First-principles data

At the rev-vdW-DF2 level, CH3C(C)CH on Ru(10-15) shows a d_min(C–Ru), adsorbate C to surface Ru of 1.99 Å, a maximum C–C bond distance in the adsorbate of 1.51 Å and a C-H bond length of the adsorbed species of 1.10 Å.